In₂PdMg₅ (I4/mmm), biaxial ε∥ = +1%, (001) plane | mBEEF | volume per atom: 20.1 A^3/atom